Computed values

cadmium mercury zinc sulfide (Cd3Hg2Zn3S8) [P3m1, no. 156]; HSE; cell length a: 4.039 Å; unit-cell edge length c: 26.65 Å; density ρ: 5.254 g/cc; average nearest-neighbor distance ⟨dNN⟩: 2.447 Å
Ta-Ag compound Ta2Ag3 [I4/mmm, no. 139]; HSE; calculated band gap Eg: 0.00 eV
GdAgOSe [P4/nmm]; r²SCAN; conduction-band effective mass: 0.24 mₑ
barium lead sulfide (Ba2PbS3) [P-3m1, no. 164]; r²SCAN; E_form: -1.83 eV/atom
SrCuCrS3 [Cmcm], spins parallel; PBEsol+U; net magnetic moment μ: 0.50 Bohr magnetons per atom
cadmium silver arsenide (CdAg4As2) [R-3m, no. 166]; HSE; calculated band gap Eg: 0.00 eV
iron indium antimonide (Fe6InSb) [P4/mmm, no. 123], +2.4% biaxial strain in the (001) plane; HSE12 (remark: doubtful); elastic strain energy: 4.750 meV per atom; mean in-plane stress σ∥ (positive = tensile): 1.527 GPa
Ir2BiAsS2 [P21, no. 4]; DD-RSH-CAM; calculated band gap Eg: 1.49 eV
Co2NiCu3 [P3m1]; MACE-MPA-0 (machine-learned potential); stiffness matrix element C44: 47.30 GPa; νH: 0.330; isotropic aggregate VP: 5.193 km/s; isotropic aggregate VS: 2.618 km/s; θD^el: 387.9 K
indium tin nitride (In2SnN) [P63/mmc, no. 194]; HSE; mean density of states in a window of roughly ±0.2 eV centred on EF: 0.408 states/eV per atom
LaSeCl [Pmmn, no. 59]; vdW-DF-C09; conduction-band effective mass: 1.26 mₑ
U-Pd-Sn compound UPdSn [P63/mmc, no. 194]; LDA+SOC; mean density of states in a window of roughly ±0.2 eV centred on EF: 1.871 states/eV per atom; largest on-site spin moment: 1.947 μ_B; largest orbital moment magnitude on any atom: 1.055 μ_B; vs observed: UPdSn (GaGeLi type, P63mc): ordered moment = 2 μB (for U, approximate value)
indium nickel gallium fluoride (InNiGaF6) [P312, no. 149]; rMS-RPBEl (remark: doubtful: it includes the strain energy of another functional's geometry); E_form: -2.01 eV/atom
Sr-Pt-Al compound Sr2PtAl [R3m, no. 160], +2.4% biaxial strain in the (0001) plane; HSE; average volume per atom: 35.2 Å³/atom
LiAgB2S4 [I-4, no. 82], +3.38% shear strain between [110] and [001]; GGA-PBEsol; elastic strain energy: 2.565 meV per atom; shear stress σs: 1.613 GPa
C8H4N2S2 [P21/c, no. 14], at 2 GPa; rVV10; calculated band gap Eg: 2.61 eV